short-circuited Mo(110)/ZrO$_2$(001)/Mo(110) capacitor with a polar Pca2_1 film, 8 cation planes thick, bcc Mo strained to fit the film, abrupt single-domain model, polarization counted from cubic fluorite, with 1/2 O removed and 1/2 N added for each outermost cation at its top interface, polarized away from the top interface / PBEsol on r2SCAN+rVV10 geometries (remark: not checked against measurements) / shift of the top interface's electron barrier from the stoichiometric interface's: -0.12 eV
HfO2 in Pca21, F on O's site next to Zr on Hf's site, charge 0, spin 1/2, on the O site with 3 Hf at a mean 2.10 Å, about C1 symmetry, nucleus: Hf with 7 O at 2.04 to 2.26 Å, 3.48 Å from the atom with the most spin / DD-PBE0 on HSE06 geometries (remark: the electron may be partly the host's own) / net spin on the atom (in its Voronoi cell): 0.007 electrons
amorphous In-Ga oxide (In:Ga = 1:5), Ga atom (neighbours O at 1.81, 1.84, 1.85 and 1.87 Å; nearest metal Ga at 3.01 Å; 4.33 Å from the defect) at an O vacancy with one H 2.8 Å away (charge 0; as H on metal; the missing O was bonded to 1 In and 2 Ga; the metals nearest to the vacant site are Ga at 2.1 Å, In at 2.2 Å, Ga at 2.6 Å, In at 2.8 Å and Ga at 3.2 Å) / HSE06 on r2SCAN geometries (remark: a learned potential made the glass; this form is never the stable one in HSE06) / net s spin on the atom (in its PAW sphere): 0.003 electrons / net p spin on the atom (in its PAW sphere): 0.003 electrons / net d spin on the atom (in its PAW sphere): 0.001 electrons
gas-phase dissociation BMe2(hfac) → BMe2 + hfac, hfac: hexafluoroacetylacetonato / r2SCAN-D4//ωB97X-D3(BJ) (remark: not checked against measurements) / bond dissociation energy at 0 K: 5.41 eV
amorphous In-Ga-Zn oxide (In:Ga:Zn = 2:1:3), Zn atom (bonded to 4 O; 2.79 Å from the defect) at an O vacancy holding one H (charge -1; as H on metal; the missing O was bonded to 3 In and 1 Zn; nearest metals In at 2.0 Å, Zn at 2.4 Å, In at 2.4 Å, In at 2.5 Å and Zn at 2.9 Å) / r2SCAN (remark: not checked against measurements; a learned potential made the glass; metals trap two of the electrons, and in HSE06 such forms are almost never as stable as charge +1; includes a lasting rearrangement of the glass; without the cell's charged background, about 0.2 eV higher per unit of positive charge; with the core hole its sign may differ) / initial-state Zn 1s binding-energy shift (relative to its element's mean in the defect-free film): -0.07 eV / initial-state Zn 1s binding-energy shift (relative to the same atom without the defect): 0.12 eV
a-In–Ga–Zn–O with cation ratio In:Ga:Zn = 3:1:2, O atom (bonded to 2 In and 2 Ga; 3.58 Å from the defect) at an O vacancy holding two H (charge 0; as two H on metals; the missing O was bonded to 4 In; nearest metals In at 2.1 Å, In at 2.2 Å, In at 2.5 Å, In at 2.5 Å and Ga at 3.6 Å) / r2SCAN (remark: not checked against measurements; a learned potential made the glass; with the core hole its sign may differ) / initial-state O 1s binding-energy shift (relative to its element's mean in the defect-free film): 0.60 eV / initial-state O 1s binding-energy shift (relative to the same atom without the defect): 0.11 eV
Cp adsorbed on Al-terminated NiAl(100) / rev-vdW-DF2 / shortest bond from adsorbate C to surface Al: 2.04 Å / longest C-C bond length within the adsorbate: 1.57 Å
zinc-blende BN, magnesium replacing boron ($\mathrm{Mg_{B}}$), lowest-energy configuration for each charge state / DD-r2SCAN (remark: not checked against measurements) / isotropic principal value of the elastic dipole (positive if it expands the crystal) (charge -1, Fermi level at the valence band top): 25.9 eV
monoclinic P21/c Hf$_{0.5}$Zr$_{0.5}$O$_2$ with 6.25% cation-site K doping and 4.69% of O sites vacant for charge compensation, relaxed lattice parameters and positions (zero stress), one Hf$_{15}$Zr$_{15}$K$_2$O$_{61}$ SQS, no configurational averaging / PBEsol (remark: not checked against measurements; a more distorted form of the stress-free polar phase is lower) / energy relative to the polar Pca21 phase: -41.4 meV per formula unit
zero-bias junction of FE Hf$_{0.5}$Zr$_{0.5}$O$_2$(001) (Pca2_1) with Ti-terminated TiN(111) on both sides, 8 cation planes thick, ordered alloy, rock-salt TiN strained to fit the film, abrupt single-domain model, polarization counted from cubic fluorite, with Ti in place of all the outermost cations at its top interface / RPBE on r2SCAN+rVV10 geometries (remark: not checked against measurements; sensitive to spin; electrons in the film probably pin an interface's barrier; such voltages were far off in lab checks, mostly with the wrong sign) / built-in voltage (top electron barrier minus bottom, at zero displacement field): 0.35 V
Pt(111)/monoclinic HfO$_2$(010)/Pt(111) stack, O atom (bonded to 3 Hf at 2.02 to 2.22 Å; 2.6 Å from the defect's centre; 3.7 Å into the monoclinic HfO2(010) from the electrode's outer plane) at interstitial O (1.9 Å into the monoclinic HfO2(010) from the electrode's outer plane) in a stack / PBEsol ΔSCF on r2SCAN geometries (remark: atoms' shifts narrowly missed their lab check; one small model of the interface; the shift's zero is unsure by a few tenths of an eV) / core-level O 1s binding-energy shift (relative to the mean line 3 to 5.5 Å from the metal in the monoclinic HfO2(010) without the defect): -0.54 eV / initial-state part of the O 1s shift (relative to the mean line 3 to 5.5 Å from the metal in the monoclinic HfO2(010) without the defect): -0.48 eV / final-state (screening) part of the O 1s shift (relative to the mean line 3 to 5.5 Å from the metal in the monoclinic HfO2(010) without the defect): -0.06 eV
R3m-structured InGaZnO$_4$ with 4.9×10²⁰ Ge atoms per cubic centimeter in place of 4% of its Ga atoms, crystalline, Ga and Zn in distinct layers, ordered neutral dopants, lattice constants fixed at pristine r2SCAN values, SOC neglected / TASK on r2SCAN geometries (remark: the same calculation in HSE06 missed its lab check) / calculated change in the band gap on doping (between the host-like band edges): -0.062 eV
amorphous InGaZnO$_4$ with a surface OH density of 6.9 nm⁻², reaction O-H* + SnMe(NMe2)3 → O-SnMe(NMe2)2* + HNMe2 (first ligand exchange), 1.16 nm² supercell / r2SCAN+rVV10 (remark: one patch of a glass that a learned potential made) / change in the cell's outward dipole (after the step, with any gaseous product gone, from the surface before the step): 0.22 e Å
GaP (F-43m) at 6.25% Se occupancy of the P site (1.5×10²¹ Se atoms per cm³), non-SOC calculation, ordered array of neutral impurities, host at its undoped r2SCAN lattice constants / HSE06 on r2SCAN geometries (remark: not checked against measurements) / dopant scattering potential for electrons (rms matrix element times cell volume, between states 1.15 Å⁻¹ apart and 0.03 eV from the band edge): 93 eV Å³
non-polar orthorhombic (Pbcn) Hf0.5Zr0.5O2 with N on 1.56% of the anion sites and F on 1.56% of the anion sites, relaxed lattice parameters and positions (zero stress), one Hf$_{16}$Zr$_{16}$O$_{62}$NF SQS, no configurational averaging / r2SCAN+rVV10 / volume per cation site: 36.68 Å³
hexagonal Re in P6$_3$/mmc, #194 / RPBE on rescaled r2SCAN geometries (remark: not checked against measurements) / bulk ballistic conductance per area at 300 K (along [10-10]): 1.10 ×10¹⁵ S/m²
wurtzite-structure Zn$_{0.67}$Mg$_{0.33}$O with 4.17% cation-site occupancy by titanium and 4.17% charge-compensating metal-site vacancies, fully relaxed, one Zn$_{28}$Mg$_{16}$Ti$_2$O$_{48}$ SQS, uniform switching through the layered hexagonal (P6_3/mmc) structure / LDA (remark: not checked against measurements) / switching barrier: 12.7 meV per formula unit / energy of the reversed state relative to the start, with the dopants left in place: -6.6 meV per formula unit / spontaneous polarization (half the charge switched along c): 70.9 μC/cm²
a Si vacancy near the interface of HfO2/SiO2 on Si(001), 7.2 Å into the Si from interface 1, the upper (001) face of Si against SiO2, at a site bonded to 4 Si / r2SCAN (remark: one site in one model; shallow levels aren't counted; a nearby site is lower; a lower state of another sort isn't counted; the defect moves or rebonds away from this site) / stable charge with the Fermi level at the VBM of Si: 1 e / stable charge with the Fermi level at the CBM of Si: -2 e
4H-SiC in P63mc, interstitial C next to interstitial C, in its lowest form at each charge / DD-r2SCAN (remark: not checked against measurements) / lowest principal value of the elastic dipole (positive if it expands the crystal) (charge +2, Fermi level at the valence band top): 6.0 eV / middle principal value of the elastic dipole (positive if it expands the crystal) (charge +2, Fermi level at the valence band top): 21.9 eV / highest principal value of the elastic dipole (positive if it expands the crystal) (charge +2, Fermi level at the valence band top): 57.6 eV
galena (PbS) in Fm$\bar{3}$m, #225, fluorine interstitial ($\mathrm{F_{i}}$) / HSE06 + a hydrogenic model with r2SCAN's band mass (remark: a lower state may be missing; spin-orbit coupling matters here, and is left out; this method missed its lab check) / transition level above valence band (0/-1): 0.00 eV / transition level below conduction band (0/-1): 0.80 eV
alpha-quartz SiO$_2$, copper interstitial paired with carbon replacing oxygen ($\mathrm{Cu_{i}}$–$\mathrm{C_{O}}$), charge +2, spin 1/2, about C1 symmetry, nucleus: O with 2 Si at 1.69 to 1.70 Å and 1 Cu at 1.89 Å, 3.24 Å from the atom with the most spin / DD-PBE0 on HSE06 geometries (remark: may be spin-contaminated) / isotropic ¹⁷O hyperfine coupling a: 19.4 MHz / axial ¹⁷O hyperfine coupling b (A∥ = a + 2b): 4.56 MHz / quadrupole coupling eQVzz/h of ¹⁷O: 5.55 MHz / net spin on the atom (in its Voronoi cell): -0.018 electrons
a-In–Ga–Zn–O with cation ratio In:Ga:Zn = 2:3:1, O atom (bonded to 3 In and 1 Ga; 3.54 Å from the defect) at an O vacancy (charge +2; the missing O was bonded to 2 Ga and 1 Zn; nearest metals Zn at 2.2 Å, In at 2.5 Å, Ga at 2.7 Å, Ga at 3.0 Å and Zn at 3.2 Å) / LAK on r2SCAN geometries (remark: such values missed their lab check; a learned potential made the glass; the sign means little, as η is near 1) / quadrupole coupling C_Q of ¹⁷O: -2.80 MHz
wurtzite GaN, missing gallium atom paired with indium replacing gallium ($\mathrm{v_{Ga}}$–$\mathrm{In_{Ga}}$), total magnetic moment 2 μB for q = -1 and 1 μB for q = -2, metastable configuration at q = -2 / r2SCAN (remark: the carrier moves to other atoms on the way, and a lower barrier may exist; such barriers missed their lab check, and real ones can be far lower) / classical capture barrier from the configuration-coordinate curves (electron capture at charge -1): 0.46 eV / Marcus capture barrier (electron capture at charge -1): 0.25 eV
reaction Rh(MeCp)(chd)(g) + 12 HCOOH(g) → Rh(s) + 24 CO(g) + 39/2 H2(g), chd: 1,3-cyclohexadiene / ωB97M(2) with measured sublimation enthalpies (remark: the same calculation in ωB97M-V missed its lab check) / reaction enthalpy at 298 K: 18.11 eV